{"compound": "Sn in place of one Ti atom 0.6 Å below the Si/Ti-terminated C54-TiSi2(131) surface", "system": "axes a < b < c, Sn relaxes off the site", "method": "BEEF-vdW on rescaled rev-vdW-DF2 geometries", "remark": "the same calculation in rev-vdW-DF2 missed its lab check on pure metals", "substitution energy (Sn taken from solid α-Sn, Ti returned to solid Ti) [eV]": 2.38, "segregation energy (from the like site 4.6 Å deep, negative if this site is favored) [eV]": -1.88}